The point defect Ga_{Zn} in zinc bromide [I-42d] (site fraction 1/10) was studied in hybrid DFT (HSE06), where its calculated widest gap near the Fermi level equals 2.406 eV, its calculated gap between filled and empty levels equals 1.048 eV, its net spin moment of the cell equals 1 μB and its largest spin moment on one atom equals 0.348 μB.